Computed values

formula & symmetry & system & method & remark & result \\
\hline
Rb₂K₂OI₂ & I4/mmm & barium dopant on a rubidium site (BaRb), in the growth environment that most promotes this defect & r2SCAN+rVV10 with HSE06 band edges & further charges may be stable & formation energy with Fermi level at valence band top (charge +1) -0.61 eV; formation energy with Fermi level at valence band top (charge 0) 1.48 eV \\
KTlHgSnTe4 & I222 & - & r2SCAN+rVV10 & - & rms displacement at 298 K (Te, a) 0.134 Å; rms displacement at 298 K (Te, b) 0.127 Å; rms displacement at 298 K (Te, c) 0.126 Å \\
Ba₂Sr₂As₂O & I4/mmm & valence-band holes & r2SCAN with spin–orbit coupling & The undoped crystal's own electrons and holes change the coefficient by 10 μV/K or more up to 10¹⁸ per cm³ at 900 K, and the second set's often at heavier doping and lower temperature too. Those values hang on the gap, and on giving electrons and holes the same relaxation time. r2SCAN usually makes a gap too narrow. HSE06 gives these bands a gap of 1.07 eV & highest power factor over relaxation time (with a coefficient of at least 100 microvolt per K, 600 K) 12 ×10¹⁰ W/(m K² s) \\
Ti3MnPd2Al3 & P-62m & - & r2SCAN with spin–orbit coupling & - & magnetic anisotropy constant -0.29 MJ/m³; magnetic anisotropy energy -0.062 meV per magnetic atom \\
LaY₃Cr₄O₁₂ & Pm & - & DFT-r2SCAN & - & Neel temperature 106 K; mean field temperature 157 K; magnon bandwidth 29 meV; slowest magnon speed 7.8 km/s \\
BaCa2LaCo & P4/mmm & - & r2SCAN with spin–orbit coupling & - & magnetic anisotropy constant -0.13 MJ/m³; magnetic anisotropy energy -0.15 meV per magnetic atom \\
ε1-copper germanide & Pmmn & - & DFT-r2SCAN & - & width of hyperbolic range 0.00 eV \\
WMn₃Pt₁₂ & P4/mmm & - & r2SCAN with spin–orbit coupling & - & magnetic anisotropy constant -1.66 MJ/m³; magnetic anisotropy energy -0.83 meV per magnetic atom \\
HgIn₄P₄S & R3m & valence-band holes & HSE06 with spin–orbit coupling & - & highest power factor over relaxation time (with a coefficient of at least 100 microvolt per K, 600 K) 23 ×10¹⁰ W/(m K² s) \\
TeSO₅ & P1̄ & valence-band holes & r2SCAN with spin–orbit coupling & The holes are so heavy that they may hop rather than move in bands, which the calculation assumes & highest power factor over relaxation time (900 K) 3.1 ×10¹⁰ W/(m K² s) \\
Y₂Co₅Ga₂ & R3̄m & - & r2SCAN with spin–orbit coupling & - & magnetic anisotropy constant -0.35 MJ/m³; magnetic anisotropy energy -0.059 meV per magnetic atom \\
La₂AgAu₄Zn₃ & P4̄m2 & - & DFT-r2SCAN & - & field gradient Vzz (Ag) -0.13 ×10²¹ V/m² \\
CsVSe₂S & P1̄ & - & r2SCAN+rVV10 shifted to the HSE06 gap & - & refractive index at long wavelengths 2.68; electronic permittivity 7.28; refractive index at 589 nm 3.26; birefringence at long wavelengths 0.752; birefringence at 589 nm 0.923; onset of direct absorption at 1 per μm 1.60 eV \\
ZrRhPtZn & I-4m2 & - & DFT-r2SCAN & - & field gradient Vzz (Pt) 9.68 ×10²¹ V/m²; field gradient's asymmetry (Pt) 0.00 \\
Ca₂Mg₂CuP₃ & P6₃/mmc & electrons in the conduction band & r2SCAN with spin–orbit coupling & The undoped crystal's own electrons and holes change the coefficient by 10 μV/K or more up to 10¹⁹ per cm³ at 900 K, and the second set's often at heavier doping and lower temperature too. Those values hang on the gap, and on giving electrons and holes the same relaxation time. r2SCAN usually makes a gap too narrow. HSE06 gives these bands a gap of 1.15 eV & highest power factor over relaxation time (with a coefficient of at least 100 microvolt per K, 600 K) 32 ×10¹⁰ W/(m K² s) \\
Zn2MnF6 & R3 & - & r2SCAN with spin–orbit coupling & - & magnetic anisotropy constant -0.0089 MJ/m³; magnetic anisotropy energy -0.0064 meV per magnetic atom \\
KNa₂AuO₂ & Pnnm & - & DFT-r2SCAN & - & field gradient Vzz (Au) -54.9 ×10²¹ V/m²; field gradient's asymmetry (Au) 0.06; quadrupole coupling size (Au) 726 MHz; highest NQR line (Au) 363 MHz \\
α-calcium metasilicate & C2/c & - & DFT-r2SCAN & - & hole Frohlich coupling 8.82 \\
Co₀.₂₅Ni₀.₇₅O & Fm3̄m & random substitutional alloy & r2SCAN+U & - & net spin moment 0.00 μB/atom \\
Sn5TeSe4 & C2/m & - & HSE06 with spin–orbit coupling & - & undoped Seebeck coefficient (best conducting, 900 K) 0 μV/K \\
amorphous Ti₀.₇Ta₀.₃O₁.₅₆N₀.₃₉/4H-SiC interface & - & - & r2SCAN with hybrid band edges & a learned potential made the glass; this method failed a lab check: barrier for electrons & electron barrier -0.422 eV \\
BaPt₆Al₁₂ & R3̄m & - & DFT-r2SCAN & - & field gradient Vzz (Pt) -7.35 ×10²¹ V/m²; field gradient's asymmetry (Pt) 0.29 \\
Nb₂Fe₃Rh & P6₃/mmc & - & r2SCAN with spin–orbit coupling & - & orbital moments (spins along c, Nb) -0.012 μB; orbital moments (spins along c, Fe) 0.059 μB \\
SrVTeO₆ & P312 & - & DFT-r2SCAN & - & rms displacement at 298 K (O, c) 0.096 Å; rms displacement at 298 K (O, perpendicular to c) 0.090 Å \\
As₂Te₂S & R3̄m & - & r2SCAN with spin–orbit coupling & The undoped crystal's own electrons and holes change the coefficient by 10 μV/K or more up to 10¹⁸ per cm³ at 600 K and up to 10¹⁹ at 900 K, and the second set's often at heavier doping and lower temperature too. Those values hang on the gap, and on giving electrons and holes the same relaxation time. r2SCAN usually makes a gap too narrow. HSE06 gives these bands a gap of 0.81 eV & undoped Seebeck coefficient (300 K) -367 μV/K \\
P4/nmm BiOF(001) on R-3m CdCN2(01-12) & - & - & r2SCAN+rVV10 with HSE06 band edges & this method missed its lab check & conduction offset (film less substrate) -1.59 eV \\
Sr2TeF2 & I4/mmm & N on Te's site, in the growth that favours it most & r2SCAN with HSE06 band edges & - & formation energy with Fermi level at valence band top (charge +2) 0.65 eV \\
MgVB₄ & P6/mmm & - & r2SCAN with spin–orbit coupling & - & orbital moments (spins along a, V) -0.016 μB \\
C₁₄H₁₄N₆O & Cc & - & r2SCAN+rVV10 & - & mean Bader charge (H) 0.09 e \\
Sc₄RhIr₂ & R3̄m & - & DFT-r2SCAN & - & field gradient Vzz (Ir) -2.37 ×10²¹ V/m²; field gradient's asymmetry (Ir) 0.00; quadrupole coupling size (Ir) 46.7 MHz; highest NQR line (Ir) 23.4 MHz \\
ZnS & P3m1 & holes & r2SCAN with spin–orbit coupling & - & Seebeck coefficient at 900 K (doping 1e+18 per cm³) 732 μV/K; Seebeck coefficient at 900 K (doping 1e+19 per cm³) 534 μV/K; Seebeck coefficient at 900 K (doping 1e+20 per cm³) 337 μV/K; Seebeck coefficient at 900 K (doping 1e+21 per cm³) 156 μV/K \\
Cu2MgSnTe4 & I-4 & Cu on Mg's site & DFT-HSE06 & - & transition level above valence band (0/-1) 0.05 eV; transition level below conduction band (0/-1) 0.66 eV \\